{"compound": "ordered La2Sn0.5Ge0.5Te", "space_group": "#10", "method": "r²SCAN+rVV10", "electrons per atom (filled shells, Sn 5p)": 3.0, "band centre from the Fermi level (filled shells, Sn 5p) [eV]": -0.80, "electrons per atom (filled shells, Ge 4s)": 1.4, "band centre from the Fermi level (filled shells, Ge 4s) [eV]": -7.13, "electrons per atom (filled shells, Ge 4p)": 3.1, "band centre from the Fermi level (filled shells, Ge 4p) [eV]": -0.84}
{"compound": "CaAs2", "space_group": "#63", "method": "r²SCAN", "states at the Fermi level per eV per atom of its element (Ca 3d)": 0.086, "states at the Fermi level per eV per atom of its element (As 4s)": 0.017, "states at the Fermi level per eV per atom of its element (As 4p)": 0.21}
{"compound": "CaVF5", "space_group": "#15", "method": "r²SCAN+U", "bulk over shear modulus": 2.46, "longitudinal sound speed [km/s]": 6.42, "transverse sound speed [km/s]": 3.30, "mean sound speed [km/s]": 3.69, "Debye temperature [K]": 451, "minimum lattice thermal conductivity [W/(m K)]": 1.2}
{"compound": "ScZrNi2", "space_group": "#38", "method": "r²SCAN", "mean Bader basin volume (Sc) [Å³]": 11.1, "mean Bader basin volume (Zr) [Å³]": 15.3, "mean Bader basin volume (Ni) [Å³]": 19.6}
{"compound": "Ba2MgNpO6", "space_group": "#225", "method": "r²SCAN shifted to the HSE06 gap", "onset of direct absorption at 10 per μm [eV]": 4.80, "direct absorption at 589 nm [per μm]": 0.00, "efficiency of an ideal solar cell 0.5 μm thick by direct absorption [%]": 0.0}
{"compound": "HfZr2AuN", "space_group": "#123", "method": "r²SCAN", "states at the Fermi level [per eV per atom]": 0.53}
{"compound": "TiZn5", "space_group": "#65", "method": "r²SCAN", "nearest neighbours (Zn–Zn) [Å]": 2.57, "nearest neighbours (Ti–Zn) [Å]": 2.69}
{"compound": "C8H7FO3", "space_group": "#5", "method": "r²SCAN+rVV10", "elastic constant (C11) [GPa]": 18.7, "elastic constant (C12) [GPa]": 8.9, "elastic constant (C13) [GPa]": 15.0, "elastic constant (C22) [GPa]": 53.4, "elastic constant (C23) [GPa]": 3.0, "elastic constant (C33) [GPa]": 38.2}